When tetragonal Fr2AsOF5 (I4mm) is calculated with LMBJ, the electron band mass is 1.84 m_0.